Simulation summary

Within r2SCAN, Sc6Ge2SiTe3 (space group C2/m) is found to have an average Bader volume of Sc of 12.0 Å^3, an average Bader volume of Ge of 32.2 Å^3, an average Bader volume of Si of 32.1 Å^3 and an average Bader volume of Te of 37.2 Å^3.